First-principles data

Calculations on a sheet of Bi2Sb2SeTe5 in C2/m (2 layers) with SevenNet-0+D3(BJ) (machine-learned potential) yield an energy of cleavage of 0.40 J m⁻².

Calculations on a neutral Se vacancy in sulvanite-type Cu3TaSe4 in P-43m (32-atom cell, from the pure elements) with SevenNet-l3i5 (machine-learned potential) yield a defect formation energy of 2.83 eV.

Calculations on the (0 1 0) surface of titania in No. 62 (slab thickness = 7.4 Å) with HSE06 hybrid DFT yield an electron affinity of 3.81 eV. Experimentally, TiO2 (phase not stated) has an electron affinity of 4.1 eV (from conduction band minimum versus vacuum).

Calculations on the (1 1 0) surface of TlAs in No. 216 (slab thickness = 6.7 Å) with r2SCAN meta-GGA yield an ionisation energy of 4.87 eV.

Calculations on a freestanding sheet of Hf2TiS6 in No. 12 (2 layers thick) with rev-vdW-DF2 yield an electron affinity of 5.80 eV.

With r2SCAN meta-GGA, we obtain for a neutral Ga vacancy in a sheet of InGaSSe (36-atom cell) a net spin magnetization integrated over the cell of 1 Bohr magnetons and a maximum spin magnetic moment on a single atom of 0.034 Bohr magnetons.

Calculations on the (1 0 0) surface of LaCoSi in No. 129 (slab thickness = 8.0 Å) with DFT (PBEsol) yield a surface formation energy of 1.29 J m⁻².

With WC, we obtain for half-Heusler ScPdSb (remark: doubtful: it includes the strain energy of another functional's geometry) a ΔE_f of -1.06 eV atom⁻¹.

With DFT-LDA, we obtain for zincblende cadmium sulphide a calculated direct band gap of 0.794 eV. Experiment gives it a band gap of 2.4 eV (sphalerite).

Calculations on the (11-20) surface of In2AsSb in P3m1 (4.4 Å film) with DFT (PBEsol) yield an ionisation energy of 5.15 eV.

With DFT-LDA, we obtain for a neutral Co vacancy defect (v_Co) in CoNiSi4 in No. 123 (24-site supercell) a DOS near E_F (about ±0.4 eV) of 0.239 states/eV per atom.

With rVV10, we obtain for a neutral S vacancy defect (v_S) (site 3 of 5) in TaSn4S10 in No. 164 (45-site supercell) a mean outward displacement of first-shell atoms from the defect site of -0.049 Å and a greatest distance moved by any host atom of 0.112 Å.

With DFT-LDA, we obtain for Zr6C5N in No. 162 a DOS near E_F (about ±0.4 eV) of 0.262 states/eV per atom.

Calculations on N substituting for C (site 3 of 3) in Hf3Nb2C5 in C2/m (1 in 15) with r2SCAN meta-GGA yield a lattice constant a of 5.594 Å, a b of 3.230 Å, a c lattice constant of 13.33 Å, an average distance from the impurity site to the 6 nearest atoms of 2.317 Å and a change in cell volume per atom of -0.210 %.

With r2SCAN+rVV10, we obtain for a neutral W vacancy defect (v_W) (site 1 of 2) in ordered W0.75Mo0.25S2 in No. 44 (24 atoms per supercell, pure elements as reference) (remark: doubtful: it includes the strain energy of another functional's geometry) a defect formation energy of 6.24 eV.

Calculations on Sb replacing Te (Sb_Te) in ordered SnS1.5Te0.5 in No. 156 (sublattice concentration 1/4) with PET-OMat-S (machine-learned potential) (remark: doubtful: it includes the strain energy of another functional's geometry) yield a substitution energy of -0.07 eV.

With r2SCAN+D3(BJ), we obtain for the (0 0 1) surface of cotunnite-type thorium(IV) sulfide (slab thickness = 8.6 Å) a calculated E_g of 3.32 eV.

Calculations on Ni replacing Fe (Ni_Fe) in LiFeP in No. 129 (sublattice concentration 1/8) with revTPSS yield a DOS near E_F (about ±0.4 eV) of 0.368 states/eV per atom.

Calculations on Sr2TiSnO6 in P4/mmm with rSCAN (remark: doubtful) yield an electron effective mass m* of 1.96 m₀.

With DFT-LDA, we obtain for ordered AlP0.6Sb0.4 in No. 119 a calculated maximum gap around the Fermi energy of 0.801 eV and a calculated occupied-unoccupied gap of 0.801 eV.

With DFT (PBEsol), we obtain for InCu3O2 in No. 3 a lowest zone-center optical phonon frequency (negative if imaginary) of -51.21 cm⁻¹.

Calculations on a sheet of V2Cl3Br3 with LDA+U yield a maximum spin magnetic moment on a single atom of 2.034 Bohr magnetons.

With PET-MAD-S 1.6 (machine-learned potential), we obtain for the (1 0 0) surface of Zr4CP4 in No. 139 (slab thickness = 4.6 Å) a surface formation energy of 0.81 J m⁻².

Calculations on Mg substituting for Li (next to 4 As, 4 Fe and 1 P) in Li2Fe2PAs in P4mm (25% Mg) with DFT (PBEsol) yield a lattice constant a of 3.758 Å, a c lattice constant of 5.877 Å, an average distance from the impurity site to the 9 nearest atoms of 2.763 Å and a change in cell volume per atom of 1.141 %.